When CuIr₅S₈ [F4̄3m, no. 216] is calculated with HSE06, the maximum absolute local magnetic moment on Ir (atomic-sphere integration) is 0.89 μ_B.

When MoPO₄ [Cmcm, no. 63] is calculated with HSE06, the maximum absolute local magnetic moment on Mo (atomic-sphere integration) is 1.74 μ_B.

We ran HSE06 on RuP3O9 [P21/c] and found that its maximum absolute local magnetic moment on Ru (atomic-sphere integration) is 0.65 μ_B.

We ran HSE06 on Ac₂ZnMnO₆ [C2/m, no. 12] and found that its maximum absolute local magnetic moment on Mn (atomic-sphere integration) is 2.63 μ_B.

When Ag₃ThI₈ [R3̄m, no. 166] is calculated with HSE06, the maximum absolute local magnetic moment on I (atomic-sphere integration) is 0.17 μ_B.

When SrCoTeO₆ [C2, no. 5] is calculated with HSE06, the maximum absolute local magnetic moment on Co (atomic-sphere integration) is 0.94 μ_B.

We ran HSE06 on Cu₂TiF₈ [C2/m, no. 12] and found that its maximum absolute local magnetic moment on Cu (atomic-sphere integration) is 0.82 μ_B.

When LiCeSnCl₆ [P3̄1c, no. 163] is calculated with HSE06, the maximum absolute local magnetic moment on Ce (atomic-sphere integration) is 0.98 μ_B.